r2SCAN predicts that Y3Rh2Ir [P4/mmm] has a field gradient Vzz (Ir) of 1.67 ×10²¹ V/m², a field gradient's asymmetry (Ir) of 0.00, a quadrupole coupling size (Ir) of 33.0 MHz and a highest NQR line (Ir) of 16.5 MHz.
r2SCAN gives the 197Au Mössbauer spectrum of tetragonal AuPd3Y2Si4 [P-4m2] a quadrupole splitting (Au) of -0.13 mm/s, a field gradient Vzz (Au) of -1.22 ×10²¹ V/m² and a field gradient's asymmetry (Au) of 0.00.
r2SCAN+rVV10 gives orthorhombic niobium monoboride (001)/trigonal gallium phosphate (0001) (remark: this method failed a lab check: work of separation) a work of separation of 2.33 J/m².
r2SCAN+U shifted to the HSE06 gap gives triclinic AgNiO5As [P-1] a direct absorption at 589 nm of 34 per μm.
r2SCAN predicts that the 197Au Mössbauer spectrum of tetragonal ZnAu2MgLa [I-4m2] has a quadrupole splitting (Au) of -1.83 mm/s, a field gradient Vzz (Au) of -16.6 ×10²¹ V/m² and a field gradient's asymmetry (Au) of 0.48.
G0W0 from PBE predicts that chalcopyrite GaCuTe2 (structure relaxed with r2SCAN+rVV10) has a computed band gap of 1.24 eV. As measured, GaCuTe2 (I-42d) has a band gap of 1.24 eV (300 K, p-type).
HSE06 + spin-orbit coupling gives L21 AlNbFe2 a undoped conductivity over relaxation time (600 K) of 0.00012 ×10¹⁸ per Ω m s and a undoped conductivity over relaxation time (900 K) of 0.0086 ×10¹⁸ per Ω m s.
r2SCAN predicts that cubic Nb3CrBa4O12 [Im-3m] has a Curie temperature of 435 K, a mean field temperature of 509 K and a Curie Weiss temperature of 509 K.
r2SCAN predicts that the 193Ir Mössbauer spectrum of triclinic IrHf6N [P-1] has a quadrupole splitting (Ir) of 3.51 mm/s, a field gradient Vzz (Ir) of 22.4 ×10²¹ V/m² and a field gradient's asymmetry (Ir) of 0.31.
HSE06 predicts that the Bi self-interstitial (Bi_i) in cubic Bi4Au3Y3 [I-43d] has a transition level above valence band (+3/+2) of 0.28 eV, a transition level below conduction band (+3/+2) of 0.46 eV, a transition level above valence band (+2/+1) of 0.29 eV, a transition level below conduction band (+2/+1) of 0.45 eV, a transition level above valence band (+1/0) of 0.74 eV and a transition level below conduction band (+1/0) of 0.00 eV.
r2SCAN gives the 197Au Mössbauer spectrum of orthorhombic Au2K8OSe [Cmmm] a quadrupole splitting (Au) of -0.91 mm/s, a field gradient Vzz (Au) of -8.25 ×10²¹ V/m² and a field gradient's asymmetry (Au) of 0.51.
PBEsol predicts that hexagonal Pd5Mn [P-62m] has a phonon-limited resistivity at 300 K of 14.0 μΩ cm.
HSE06 + spin-orbit coupling predicts that holes in BiInS2 [C2/c] has a Seebeck coefficient at 300 K (doping 1e+18 per cm³) of -1 μV/K, a Seebeck coefficient at 300 K (doping 1e+19 per cm³) of -1 μV/K and a Seebeck coefficient at 300 K (doping 1e+21 per cm³) of -2 μV/K.
r2SCAN + spin-orbit coupling predicts that tetragonal CoK2FrO2 [I4/mmm] has a magnetic anisotropy constant of -0.62 MJ/m³ and a magnetic anisotropy energy of -0.53 meV per magnetic atom.
r2SCAN predicts that SrCaMnS3 [Pnma] has a Neel temperature of 53 K.
r2SCAN predicts that the 197Au Mössbauer spectrum of La3Pt4Au2 [C2/m] has a quadrupole splitting (Au) of 2.72 mm/s, a field gradient Vzz (Au) of 23.6 ×10²¹ V/m² and a field gradient's asymmetry (Au) of 0.73.
r2SCAN with HSE06 band edges predicts that Al on Zr's site in Ca2ZrTiSi2O10 [P-1] (in the growth that favours it most) has a formation energy with Fermi level in mid gap of 0.78 eV.
r2SCAN gives cation-ordered orthorhombic TiZnN2 a rms displacement at 298 K (N, a) of 0.074 Å, a rms displacement at 298 K (N, b) of 0.073 Å and a rms displacement at 298 K (N, c) of 0.078 Å.
r2SCAN predicts that monoclinic AuMg11Ba [C2/m] has a field gradient Vzz (Au) of -4.28 ×10²¹ V/m² and a field gradient's asymmetry (Au) of 0.24.
r2SCAN predicts that monoclinic Al9Si2O19B [Cm] (remark: signs depend on the cell's orientation) has a Pockels coefficient (r53) of -0.14 pm/V.
r2SCAN predicts that Co2NiAl [I-4m2] has a mean Bader basin volume (Co) of 12.8 Å³, a mean Bader basin volume (Ni) of 14.4 Å³ and a mean Bader basin volume (Al) of 5.6 Å³.
r2SCAN predicts that the 197Au Mössbauer spectrum of tetragonal AlAu2Ti5 [I4/mmm] has a quadrupole splitting (Au) of -2.08 mm/s, a field gradient Vzz (Au) of -19.6 ×10²¹ V/m² and a field gradient's asymmetry (Au) of 0.00.
HSE06 + spin-orbit coupling predicts that electrons in tetragonal VCu2AgSe4 [P-42m] has a Seebeck coefficient at 600 K (doping 1e+18 per cm³) of -782 μV/K, a Seebeck coefficient at 600 K (doping 1e+19 per cm³) of -584 μV/K, a Seebeck coefficient at 600 K (doping 1e+20 per cm³) of -388 μV/K and a Seebeck coefficient at 600 K (doping 1e+21 per cm³) of -202 μV/K.
r2SCAN with HSE06 band edges gives O on the F site (O_F) in rhombohedral CaSrNF [R3m] (in the growth limit that most favours this defect) (remark: further charges may be stable) a formation energy with Fermi level in mid gap of 0.44 eV.